Computed values

When C-doped AlP (F-43m, 7.6×10²⁰ cm⁻³, 3.12% of P sites substituted) (periodic array of neutral dopants, at the undoped r2SCAN lattice, no spin-orbit coupling) is calculated with TASK on r2SCAN geometries (remark: not checked against measurements), the E_VBM − EF of the pure host at equal hole concentration with a homogeneous compensating background charge is 0.132 eV. We ran r2SCAN meta-GGA on Zn-doped SiGe (F-43m, 7.3×10²⁰ cm⁻³, 3.12% of Si sites substituted) (ordered alloy, periodic array of neutral dopants, at the undoped r2SCAN lattice, no spin-orbit coupling) (remark: not checked against measurements; the band is ill-defined at some k-points; the Fermi level is uncertain) and found that its VBM position above EF is 0.396 eV and its EC − EF is 0.996 eV. When substitutional Ge_(1−x)Be_x (Fd-3m, x = 3.12%, [Be] = 1.4×10²¹ cm⁻³) (periodic array of neutral dopants, at the undoped r2SCAN lattice, no spin-orbit coupling, conduction band edge taken at L) is calculated with LAK on r2SCAN geometries (remark: not checked against measurements), the E_VBM − EF of the pure host at equal hole concentration with a homogeneous compensating background charge is 0.712 eV. We ran TASK on r2SCAN geometries on crystalline GaAlAs₂ (P-4m2) with 3.4×10²⁰ cm⁻³ of Be impurities at 3.12% Ga-site occupancy (ordered alloy, periodic array of neutral dopants, at the undoped r2SCAN lattice, no spin-orbit coupling) (remark: not checked against measurements) and found that its E_VBM − EF of the pure host at equal hole concentration with a homogeneous compensating background charge is 0.126 eV. We ran HSE06 on r2SCAN geometries on Be-doped AlSb (F-43m, 6.25% of Al sites substituted, 1.1×10²¹ cm⁻³) (periodic array of neutral dopants, at the undoped r2SCAN+rVV10 lattice, no spin-orbit coupling) (remark: not checked against measurements) and found that its E_VBM − EF of the pure host at equal hole concentration with a homogeneous compensating background charge is 0.280 eV.